Relaxed structures from a DFT study of a Ga dangling bond (backed by three N) near the interface of SiO2 on the polar faces of GaN

They can include metastable forms and reference structures, such as a clean host or a free molecule. Learned potentials proposed many of the starting structures, and made any amorphous part.

A reaction's end (Ga79H7N75O73SSi33, net moment 1 μB), relaxed in r2SCAN:
268
Lattice="11.4786 0 0 -0.4415 11.4701 0 0.483 -0.349 25.1699" pbc="T T T"
N 2.312 8.839 0.404
N 8.465 7.198 0.493
N 5.423 8.004 0.649
N 4.606 11.101 0.568
N 9.39 4.176 0.663
N 6.264 4.874 0.712
N 3.239 5.724 0.676
N 0.127 6.47 0.678
N 1.893 0.449 0.823
N 1.021 3.458 0.814
N 10.715 9.549 0.793
N 7.727 10.348 0.817
N 10.324 1.181 0.876
N 7.206 1.915 0.863
N 4.122 2.713 0.935
Ga 8.026 5.424 1.246
Ga 1.892 7.048 1.229
Ga 10.262 7.722 1.228
Ga 4.084 9.336 1.187
Ga 3.729 0.871 1.312
Ga 11.132 4.728 1.329
Ga 5.012 6.194 1.34
Ga 7.205 8.541 1.306
Ga 1.033 10.074 1.289
Ga 6.766 0.106 1.361
Ga 8.983 2.422 1.402
Ga 2.775 3.987 1.4
Ga 0.572 1.695 1.474
Ga 5.894 3.177 1.494
Ga 9.464 10.878 1.462
N 8.068 5.478 3.229
N 1.91 7.023 3.206
N 10.256 7.753 3.21
N 4.105 9.295 3.184
N 1.029 10.042 3.246
N 6.764 0.104 3.317
N 3.693 0.867 3.289
N 2.779 3.959 3.331
N 11.154 4.704 3.285
N 5.002 6.236 3.28
N 7.201 8.516 3.254
N 0.59 1.657 3.39
N 8.957 2.419 3.35
N 5.885 3.174 3.404
N 9.426 10.822 3.381
Ga 1.925 0.35 3.918
Ga 9.38 4.218 3.93
Ga 3.23 5.753 3.911
Ga 0.13 6.506 3.866
Ga 8.517 7.238 3.919
Ga 5.427 8.027 3.897
Ga 2.361 8.789 3.893
Ga 10.746 9.515 3.915
Ga 7.645 10.294 3.946
Ga 4.557 11.056 3.926
Ga 10.287 1.148 3.985
Ga 7.201 1.883 3.989
Ga 4.101 2.656 3.957
Ga 1.012 3.456 3.961
Ga 6.328 4.976 3.962
N 0.14 6.502 5.831
N 1.911 0.336 5.864
N 10.276 1.126 5.924
N 7.188 1.889 5.926
N 4.104 2.656 5.9
N 1.013 3.434 5.893
N 9.373 4.213 5.875
N 6.321 4.968 5.911
N 3.25 5.737 5.855
N 8.517 7.24 5.884
N 5.444 8.016 5.867
N 2.368 8.784 5.851
N 10.747 9.519 5.864
N 7.645 10.287 5.898
N 4.564 11.052 5.886
Ga 6.773 0.097 6.542
Ga 3.669 0.859 6.5
Ga 0.592 1.619 6.481
Ga 8.953 2.427 6.525
Ga 5.87 3.183 6.548
Ga 2.79 3.959 6.494
Ga 11.146 4.716 6.467
Ga 5.005 6.241 6.548
Ga 1.917 6.998 6.473
Ga 10.282 7.754 6.526
Ga 4.128 9.273 6.538
Ga 1.023 10.029 6.515
Ga 9.421 10.782 6.521
Ga 8.07 5.472 6.59
Ga 7.203 8.513 6.556
N 3.66 0.855 8.441
N 0.593 1.589 8.418
N 2.781 3.964 8.428
N 11.137 4.701 8.391
N 1.942 6.987 8.406
N 6.788 0.104 8.493
N 8.945 2.429 8.46
N 5.855 3.188 8.503
N 5.021 6.233 8.515
N 10.277 7.743 8.483
N 7.214 8.516 8.524
N 4.145 9.265 8.511
N 1.018 10.01 8.477
N 9.437 10.759 8.473
N 8.059 5.46 8.561
Ga 0.989 3.421 8.947
Ga 10.261 1.115 8.99
Ga 0.174 6.465 9.008
Ga 1.918 0.316 9.096
Ga 7.185 1.911 9.123
Ga 4.067 2.653 9.068
Ga 3.248 5.731 9.128
Ga 2.349 8.746 9.09
Ga 4.563 11.094 9.081
Ga 9.419 4.19 9.159
Ga 6.292 4.947 9.248
Ga 8.523 7.242 9.208
Ga 5.482 7.985 9.194
Ga 10.751 9.493 9.191
Ga 7.681 10.301 9.168
N 0.939 3.373 10.847
N 10.239 1.122 10.899
N 0.254 6.455 10.882
N 3.999 2.647 10.981
N 2.385 8.76 11.043
N 4.555 11.11 11.033
N 1.873 0.299 11.092
N 7.156 1.927 11.064
N 9.437 4.182 11.12
N 3.267 5.718 11.076
N 7.739 10.34 11.118
N 8.507 7.24 11.186
N 5.496 8.007 11.237
N 10.782 9.423 11.221
Ga 0.518 1.593 11.313
N 6.255 4.936 11.269
Ga 4.144 9.314 11.417
Ga 2.685 3.928 11.532
Ga 6.785 0.134 11.674
Ga 8.951 2.384 11.677
Ga 5.753 3.099 11.73
Ga 11.235 4.765 11.695
Ga 1.925 6.974 11.741
Ga 10.358 7.537 11.687
Ga 9.538 10.849 11.74
Ga 3.661 0.901 11.832
Ga 8.07 5.416 11.821
Ga 1.076 9.989 11.823
Ga 7.28 8.603 11.905
Ga 4.94 6.234 11.984
O 10.595 6.176 13.094
O 10.733 0.056 13.325
O 5.09 2.363 13.303
H 1.795 6.959 13.271
O 6.526 -0.173 13.426
O 8.938 2.013 13.448
H 1.178 2.885 13.544
S 1.465 4.202 13.47
O 8.213 5.333 13.633
O 1.534 9.79 13.602
O 7.399 9.013 13.708
O 4.701 6.389 13.828
H 3.82 -0.087 14.151
Si 9.749 0.919 14.312
Si 9.632 5.664 14.309
Si 6.994 10.415 14.424
O 8.727 -0.196 14.948
Si 5.005 2.67 14.87
Si 2.3 9.493 14.949
O 3.255 8.216 15.023
O 3.438 10.835 14.988
O 6.046 3.885 15.074
O 10.227 4.367 15.083
Si 3.952 6.74 15.219
O 3.504 3.076 15.338
O 9.645 6.919 15.347
O 10.592 1.747 15.451
O 2.78 5.65 15.56
O 5.408 1.347 15.747
O 5.972 10.278 15.718
Si 5.194 -0.211 16.051
Si 10.875 3.239 16.055
O 0.988 3.519 16.107
Si 2.498 4.123 16.078
O 7.423 5.945 16.165
O 1.481 9.672 16.297
Si 6.811 4.447 16.358
Si 8.569 7.054 16.527
O 4.847 6.863 16.611
O 8.187 8.628 16.713
O 7.886 3.343 16.821
O 10.473 10.011 16.894
O 5.707 4.57 17.539
Si 0.457 9.691 17.54
Si 8.998 9.772 17.538
O 4.152 10.952 17.499
O 10.299 3.33 17.584
O 2.869 4.15 17.633
O 8.078 11.085 17.763
Si 5.305 6.079 17.986
O 9.166 6.602 17.964
Si 8.783 3.263 18.176
O 0.5 8.244 18.284
O 0.916 10.871 18.566
O 6.638 6.621 18.784
O 8.5 1.909 18.999
Si 2.814 4.968 19.004
O 4.091 5.981 19.048
O 9.379 9.299 19.049
Si 4.826 -0.068 19.057
Si 7.975 0.388 19.097
Si 8.157 6.099 19.138
O 6.38 0.324 19.181
O 8.347 4.484 19.161
O 1.481 5.881 19.151
O 3.971 1.286 19.297
Si 0.986 7.365 19.566
O 3.971 10.137 19.992
Si 1.182 -0.042 20.094
O 2.901 3.785 20.09
O 2.245 8.137 20.215
O 1.636 1.497 20.306
Si 3.111 2.205 20.339
Si 9.436 10.185 20.412
O 8.115 11.115 20.423
O 11.114 -0.247 20.496
O 8.609 6.727 20.542
O 11.249 7.172 20.634
Si 2.84 9.449 20.946
O 1.656 10.546 21.09
Si 9.823 7.434 21.341
O 9.57 9.026 21.515
O 3.957 2.219 21.708
O 5.381 0.046 22.293
O 3.252 8.971 22.447
Si 4.849 1.466 22.803
O 9.736 6.79 22.852
O 5.743 8.945 23.356
O 4.953 4.477 23.456
O 11.084 4.565 23.497
O 2.349 5.02 23.523
O 1.159 7.618 23.456
O 6.057 2.229 23.576
O 9.791 2.212 23.58
O 8.387 4.409 23.586
O 6.999 6.551 23.62
O 1.138 1.172 23.694
Ga 5.614 10.682 23.743
O 7.799 -0.259 23.769
O 4.288 6.906 23.758
O 8.318 8.628 23.804
Si 2.303 8.687 23.759
O 9.922 10.643 23.803
O 3.72 0.976 23.933
Ga 6.628 4.003 23.939
Ga 0.78 5.875 23.891
Si 8.549 7.045 23.93
O 1.618 10.171 23.863
Si 9.809 3.753 24.008
Si 3.798 5.371 24.048
Si 5.753 7.547 24.046
Ga 10.871 0.883 24.076
Si 2.315 0.25 24.235
Si 8.454 10.161 24.221
H 11.146 9.321 24.946
H 7.654 1.532 25.007
H 1.512 3.053 24.96
H 4.699 2.394 25.092

A reaction's end (Ga79H7N75O73SSi33, net moment 1 μB), relaxed in HSE06:
268
Lattice="11.4786 0 0 -0.4415 11.4701 0 0.483 -0.349 25.1699" pbc="T T T"
N 2.321 8.858 0.431
N 8.474 7.218 0.508
N 4.612 11.127 0.597
N 9.402 4.196 0.693
N 6.27 4.891 0.739
N 3.247 5.743 0.704
N 0.139 6.487 0.712
N 5.43 8.024 0.679
N 1.906 0.468 0.85
N 1.032 3.478 0.844
N 10.726 9.57 0.817
N 7.736 10.366 0.843
N 10.333 1.201 0.901
N 7.218 1.936 0.891
N 4.134 2.731 0.961
Ga 10.274 7.742 1.246
Ga 4.093 9.36 1.203
Ga 3.738 0.892 1.342
Ga 8.035 5.442 1.259
Ga 1.902 7.068 1.252
Ga 7.216 8.559 1.319
Ga 1.045 10.094 1.307
Ga 6.776 0.125 1.378
Ga 8.997 2.443 1.428
Ga 2.787 4.005 1.424
Ga 11.144 4.747 1.358
Ga 5.02 6.213 1.359
Ga 0.582 1.714 1.493
Ga 5.903 3.195 1.517
Ga 9.474 10.899 1.479
N 8.086 5.494 3.248
N 1.924 7.041 3.234
N 10.274 7.773 3.232
N 4.118 9.315 3.2
N 6.781 0.123 3.336
N 3.704 0.89 3.32
N 11.17 4.722 3.315
N 5.013 6.255 3.301
N 7.217 8.536 3.268
N 1.043 10.065 3.266
N 0.606 1.681 3.411
N 8.977 2.44 3.377
N 5.898 3.191 3.429
N 2.793 3.979 3.357
N 9.443 10.846 3.399
Ga 1.934 0.374 3.942
Ga 3.244 5.769 3.934
Ga 0.144 6.523 3.888
Ga 8.532 7.258 3.926
Ga 5.442 8.049 3.904
Ga 2.376 8.811 3.903
Ga 10.76 9.539 3.93
Ga 4.573 11.075 3.935
Ga 10.309 1.168 4.008
Ga 7.222 1.901 4.002
Ga 4.113 2.68 3.982
Ga 1.028 3.476 3.987
Ga 9.399 4.236 3.959
Ga 6.345 4.996 3.969
Ga 7.665 10.314 3.959
N 1.92 0.365 5.89
N 10.313 1.149 5.948
N 7.219 1.906 5.938
N 4.118 2.684 5.931
N 1.035 3.457 5.923
N 9.402 4.226 5.912
N 6.343 4.99 5.917
N 3.265 5.749 5.886
N 0.155 6.514 5.861
N 8.536 7.259 5.889
N 5.465 8.036 5.873
N 2.386 8.806 5.859
N 10.763 9.543 5.879
N 7.675 10.309 5.912
N 4.584 11.07 5.892
Ga 6.794 0.114 6.543
Ga 3.687 0.873 6.5
Ga 0.614 1.656 6.534
Ga 5.901 3.202 6.54
Ga 2.796 3.977 6.538
Ga 11.175 4.726 6.511
Ga 5.027 6.262 6.547
Ga 1.935 7.023 6.478
Ga 10.297 7.779 6.525
Ga 4.147 9.291 6.538
Ga 1.041 10.051 6.523
Ga 9.448 10.816 6.547
Ga 8.985 2.43 6.552
Ga 8.091 5.494 6.589
Ga 7.225 8.535 6.555
N 3.684 0.863 8.432
N 1.96 7.014 8.411
N 6.809 0.116 8.488
N 0.632 1.654 8.482
N 8.989 2.417 8.488
N 5.899 3.202 8.489
N 2.786 3.981 8.504
N 11.169 4.706 8.457
N 5.043 6.255 8.516
N 10.291 7.772 8.477
N 7.24 8.536 8.519
N 4.167 9.276 8.507
N 1.04 10.03 8.474
N 9.473 10.806 8.502
N 8.076 5.484 8.557
Ga 4.123 2.647 9.02
Ga 0.187 6.506 8.993
Ga 1.932 0.339 9.115
Ga 10.334 1.142 9.098
Ga 7.22 1.913 9.121
Ga 1 3.444 9.094
Ga 9.41 4.192 9.14
Ga 3.273 5.781 9.113
Ga 2.372 8.774 9.095
Ga 4.586 11.101 9.066
Ga 6.31 4.96 9.234
Ga 8.545 7.266 9.201
Ga 5.511 8.009 9.191
Ga 10.776 9.523 9.19
Ga 7.708 10.322 9.16
N 4.067 2.645 10.933
N 0.258 6.505 10.864
N 1.919 0.291 11.035
N 10.368 1.159 11.01
N 2.428 8.747 11.047
N 4.581 11.108 11.008
N 7.198 1.924 11.054
N 0.996 3.47 11.149
N 9.415 4.174 11.086
N 3.296 5.75 11.089
N 7.759 10.35 11.096
N 6.266 4.94 11.239
N 8.538 7.26 11.185
N 5.528 8.022 11.221
N 10.806 9.448 11.203
Ga 2.81 3.959 11.329
Ga 4.178 9.324 11.429
Ga 11.145 4.841 11.61
Ga 6.81 0.136 11.667
Ga 3.708 0.886 11.749
Ga 0.635 1.593 11.679
Ga 8.99 2.365 11.698
Ga 5.813 3.097 11.733
Ga 10.378 7.589 11.657
Ga 8.07 5.432 11.774
Ga 1.929 6.984 11.765
Ga 1.12 9.988 11.796
Ga 9.538 10.851 11.751
Ga 7.3 8.63 11.914
Ga 4.99 6.258 11.974
O 10.668 6.016 13.082
H 2.772 1.129 13.322
O 5.101 2.342 13.255
H 1.739 6.885 13.278
O 6.03 11.24 13.377
O 10.469 -0.154 13.453
O 8.873 1.974 13.456
O 8.202 5.357 13.57
O 1.423 9.742 13.591
O 7.38 9.017 13.708
O 4.734 6.37 13.788
H 1.116 0.156 13.944
S 1.391 1.478 13.889
Si 9.618 5.595 14.274
Si 9.577 0.852 14.374
Si 6.874 10.382 14.444
Si 4.985 2.587 14.837
O 3.182 8.146 14.91
Si 2.296 9.499 14.924
O 10.11 4.264 15.027
O 3.316 10.756 15.037
O 8.51 -0.158 15.061
O 6.056 3.779 15.057
Si 3.885 6.7 15.126
O 3.48 3.096 15.223
O 2.692 5.575 15.291
O 9.628 6.848 15.305
O 10.47 1.678 15.488
O 5.304 1.271 15.721
O 5.82 10.19 15.671
O 0.927 3.557 15.839
Si 10.828 3.19 15.994
Si 2.446 4.113 15.951
Si 4.565 11.163 15.986
O 7.387 5.886 16.12
O 1.375 9.498 16.239
Si 6.797 4.376 16.333
Si 8.538 6.99 16.481
O 4.729 6.739 16.554
O 8.163 8.56 16.679
O 7.9 3.314 16.813
O 10.421 9.961 16.918
O 10.326 3.321 17.547
O 2.738 4.204 17.512
O 5.679 4.494 17.497
Si 0.422 9.618 17.511
Si 8.945 9.702 17.537
O 4.151 10.913 17.524
O 8.024 11.005 17.773
Si 5.26 5.999 17.93
O 9.126 6.533 17.917
Si 8.808 3.224 18.154
O 0.453 8.207 18.322
O 0.915 10.818 18.506
O 6.598 6.539 18.73
Si 2.755 4.925 18.941
O 8.534 1.857 18.954
O 4.055 5.9 19
O 9.298 9.215 19.047
Si 4.835 -0.117 19.055
Si 7.963 0.352 19.089
Si 8.126 6.042 19.1
O 6.375 0.312 19.224
O 8.356 4.432 19.15
O 1.44 5.839 19.165
O 3.97 1.227 19.314
Si 0.961 7.326 19.584
Si 1.174 -0.114 20.036
O 2.859 3.701 19.972
O 3.981 10.092 20.011
O 2.242 8.072 20.219
O 1.621 1.424 20.283
Si 3.088 2.147 20.313
Si 9.407 10.132 20.382
O 8.118 11.098 20.419
O 10.666 11.14 20.428
O 8.584 6.685 20.499
O 11.228 7.135 20.658
Si 2.833 9.398 20.93
O 1.632 10.475 21.043
Si 9.781 7.398 21.318
O 9.53 8.989 21.503
O 3.914 2.225 21.699
O 5.36 0.075 22.328
O 3.233 8.944 22.443
Si 4.823 1.502 22.804
O 9.681 6.78 22.836
O 5.728 8.975 23.405
O 4.961 4.524 23.476
O 11.081 4.601 23.532
O 1.148 7.646 23.514
O 9.805 2.241 23.611
O 6.032 2.268 23.571
O 8.387 4.425 23.632
O 2.357 5.048 23.555
O 6.989 6.576 23.649
O 1.139 1.183 23.737
O 7.8 -0.239 23.811
O 4.284 6.937 23.802
O 8.315 8.646 23.833
Si 2.312 8.7 23.775
Ga 5.614 10.718 23.762
O 9.919 10.66 23.836
Ga 0.79 5.896 23.92
Si 8.54 7.062 23.943
O 1.665 10.199 23.881
O 3.713 1.031 23.958
Si 9.814 3.778 24.039
Ga 6.625 4.022 23.955
Ga 10.872 0.899 24.098
Si 3.804 5.401 24.077
Si 5.752 7.573 24.079
Si 8.455 10.176 24.247
Si 2.328 0.276 24.263
H 7.673 1.552 25.037
H 1.523 3.072 24.993
H 11.156 9.34 24.972
H 4.707 2.399 25.118

A reaction's end (Ga79H7N75O73SSi33, net moment 1 μB), relaxed in HSE06:
268
Lattice="11.4786 0 0 -0.4415 11.4701 0 0.483 -0.349 25.1699" pbc="T T T"
N 2.32 8.843 0.416
N 8.471 7.205 0.498
N 4.61 11.106 0.582
N 9.396 4.181 0.672
N 6.268 4.876 0.72
N 3.246 5.727 0.684
N 0.135 6.473 0.691
N 5.428 8.008 0.662
N 1.9 0.451 0.835
N 1.026 3.461 0.825
N 10.721 9.554 0.802
N 7.731 10.35 0.832
N 10.327 1.185 0.886
N 7.211 1.919 0.874
N 4.128 2.715 0.944
Ga 8.03 5.429 1.247
Ga 1.899 7.051 1.235
Ga 10.269 7.727 1.234
Ga 4.09 9.341 1.196
Ga 3.734 0.875 1.325
Ga 11.138 4.732 1.337
Ga 5.018 6.197 1.346
Ga 7.211 8.544 1.312
Ga 1.04 10.076 1.295
Ga 6.77 0.111 1.371
Ga 8.988 2.428 1.41
Ga 2.781 3.989 1.405
Ga 0.577 1.698 1.479
Ga 5.898 3.181 1.5
Ga 9.469 10.882 1.468
N 8.072 5.482 3.231
N 1.915 7.027 3.211
N 10.261 7.757 3.215
N 4.109 9.298 3.19
N 6.768 0.107 3.325
N 3.697 0.87 3.298
N 2.784 3.962 3.336
N 11.159 4.708 3.291
N 5.006 6.239 3.284
N 7.206 8.519 3.258
N 1.034 10.044 3.25
N 0.594 1.66 3.395
N 8.961 2.424 3.356
N 5.889 3.178 3.409
N 9.43 10.826 3.385
Ga 1.928 0.353 3.921
Ga 9.384 4.222 3.932
Ga 3.235 5.756 3.913
Ga 0.136 6.51 3.867
Ga 8.521 7.242 3.92
Ga 5.431 8.03 3.9
Ga 2.366 8.792 3.896
Ga 10.75 9.519 3.916
Ga 7.65 10.297 3.947
Ga 4.561 11.058 3.93
Ga 10.291 1.151 3.987
Ga 7.206 1.887 3.991
Ga 4.106 2.661 3.959
Ga 1.016 3.459 3.963
Ga 6.333 4.98 3.963
N 0.143 6.506 5.831
N 1.914 0.339 5.865
N 10.28 1.13 5.925
N 7.192 1.893 5.926
N 4.108 2.66 5.9
N 1.017 3.437 5.894
N 9.376 4.216 5.875
N 6.325 4.972 5.91
N 3.253 5.74 5.856
N 8.521 7.243 5.884
N 5.448 8.019 5.868
N 2.372 8.787 5.851
N 10.75 9.521 5.864
N 7.649 10.289 5.897
N 4.567 11.054 5.888
Ga 6.777 0.101 6.538
Ga 3.673 0.863 6.496
Ga 0.595 1.622 6.48
Ga 8.957 2.431 6.523
Ga 5.874 3.187 6.545
Ga 2.794 3.962 6.491
Ga 11.149 4.72 6.463
Ga 5.008 6.243 6.545
Ga 1.92 7 6.471
Ga 10.285 7.757 6.523
Ga 4.131 9.276 6.536
Ga 1.026 10.031 6.511
Ga 9.424 10.785 6.518
Ga 8.073 5.476 6.588
Ga 7.207 8.516 6.552
N 3.663 0.858 8.435
N 0.595 1.593 8.417
N 2.784 3.968 8.423
N 11.138 4.704 8.386
N 1.943 6.989 8.403
N 6.791 0.107 8.486
N 8.947 2.431 8.456
N 5.858 3.192 8.498
N 5.023 6.236 8.51
N 10.278 7.747 8.479
N 7.216 8.519 8.518
N 4.146 9.267 8.508
N 1.019 10.011 8.47
N 9.44 10.761 8.468
N 8.061 5.463 8.556
Ga 0.993 3.427 8.938
Ga 10.262 1.116 8.982
Ga 0.174 6.467 9.001
Ga 1.922 0.315 9.084
Ga 7.187 1.915 9.114
Ga 4.07 2.656 9.06
Ga 3.251 5.735 9.12
Ga 2.348 8.748 9.083
Ga 4.567 11.097 9.069
Ga 9.42 4.193 9.152
Ga 6.294 4.95 9.242
Ga 8.525 7.245 9.201
Ga 5.485 7.986 9.186
Ga 10.754 9.496 9.184
Ga 7.682 10.304 9.158
N 0.941 3.38 10.838
N 10.245 1.124 10.892
N 0.25 6.458 10.875
N 3.999 2.652 10.972
N 2.386 8.763 11.034
N 4.556 11.11 11.017
N 1.871 0.298 11.078
N 7.157 1.931 11.053
N 9.438 4.184 11.112
N 3.27 5.721 11.066
N 7.739 10.345 11.105
N 8.507 7.245 11.177
N 5.495 8.011 11.224
N 10.784 9.425 11.212
Ga 0.525 1.599 11.279
N 6.256 4.94 11.259
Ga 4.144 9.317 11.393
Ga 2.687 3.933 11.519
Ga 6.784 0.138 11.657
Ga 8.953 2.384 11.663
Ga 5.755 3.103 11.719
Ga 11.234 4.77 11.683
Ga 1.925 6.974 11.725
Ga 10.355 7.541 11.678
Ga 9.538 10.851 11.728
Ga 3.659 0.901 11.807
Ga 8.072 5.42 11.811
Ga 1.076 9.991 11.817
Ga 7.278 8.61 11.89
Ga 4.94 6.24 11.975
O 10.586 6.185 13.087
O 10.71 0.039 13.32
O 5.085 2.389 13.296
H 1.787 6.954 13.26
O 6.519 -0.165 13.407
O 8.941 2.009 13.429
H 1.173 2.896 13.526
S 1.46 4.209 13.452
O 8.214 5.338 13.62
O 1.538 9.779 13.597
O 7.387 9.03 13.69
O 4.694 6.401 13.819
H 3.789 -0.095 14.18
Si 9.738 0.915 14.299
Si 9.628 5.664 14.301
Si 6.981 10.426 14.406
O 8.707 -0.185 14.938
Si 4.992 2.671 14.862
Si 2.287 9.477 14.949
O 3.247 8.209 15.031
O 3.418 10.822 15.001
O 6.036 3.875 15.089
O 10.223 4.365 15.069
Si 3.946 6.734 15.212
O 3.492 3.078 15.329
O 10.584 1.746 15.432
O 9.631 6.906 15.35
O 2.774 5.645 15.541
O 5.378 1.339 15.731
O 5.958 10.283 15.696
Si 5.183 -0.215 16.047
Si 10.866 3.234 16.038
O 0.977 3.515 16.084
Si 2.483 4.123 16.061
O 7.413 5.932 16.172
O 1.46 9.65 16.291
Si 6.801 4.436 16.368
Si 8.559 7.038 16.531
O 4.838 6.842 16.608
O 8.181 8.609 16.724
O 7.878 3.336 16.828
O 10.463 9.987 16.896
O 5.7 4.557 17.547
Si 0.446 9.672 17.539
Si 8.992 9.754 17.544
O 4.168 10.949 17.503
O 10.292 3.322 17.567
O 2.841 4.16 17.618
O 8.074 11.066 17.767
Si 5.297 6.066 17.985
O 9.152 6.584 17.965
Si 8.783 3.253 18.172
O 0.501 8.232 18.29
O 0.902 10.858 18.556
O 6.629 6.6 18.788
O 8.504 1.897 18.988
Si 2.804 4.957 18.998
O 4.081 5.968 19.042
Si 4.837 -0.082 19.062
Si 7.98 0.378 19.096
Si 8.149 6.081 19.138
O 9.378 9.292 19.052
O 6.387 0.309 19.193
O 8.35 4.468 19.163
O 1.474 5.868 19.168
O 3.982 1.269 19.304
Si 0.983 7.354 19.573
O 3.975 10.123 19.994
Si 1.183 -0.059 20.084
O 2.901 3.763 20.068
O 2.246 8.121 20.213
O 1.644 1.476 20.298
Si 3.115 2.19 20.333
Si 9.438 10.178 20.411
O 8.126 11.116 20.422
O 11.121 -0.263 20.497
O 8.608 6.712 20.537
O 11.244 7.173 20.639
Si 2.841 9.432 20.942
O 1.657 10.525 21.072
Si 9.813 7.428 21.337
O 9.557 9.018 21.512
O 3.954 2.215 21.705
O 5.381 0.058 22.318
O 3.248 8.959 22.443
Si 4.843 1.477 22.811
O 9.719 6.797 22.85
O 5.737 8.953 23.379
O 4.967 4.508 23.456
O 11.082 4.585 23.511
O 2.361 5.027 23.535
O 1.17 7.622 23.48
O 6.043 2.248 23.582
O 9.808 2.227 23.59
O 8.391 4.414 23.604
O 6.999 6.562 23.633
O 1.141 1.165 23.716
O 7.801 -0.254 23.796
O 4.287 6.921 23.78
O 8.313 8.635 23.819
Si 2.318 8.686 23.769
O 9.918 10.648 23.825
Ga 5.617 10.691 23.759
O 3.718 0.995 23.943
Ga 6.631 4.012 23.945
Ga 0.795 5.878 23.904
Si 8.547 7.054 23.938
O 1.649 10.176 23.872
Si 9.815 3.765 24.02
Ga 10.872 0.887 24.087
Si 3.808 5.383 24.058
Si 5.757 7.555 24.063
Si 2.325 0.254 24.25
Si 8.454 10.164 24.24
H 7.66 1.532 25.021
H 1.517 3.053 24.974
H 11.151 9.327 24.958
H 4.706 2.387 25.102
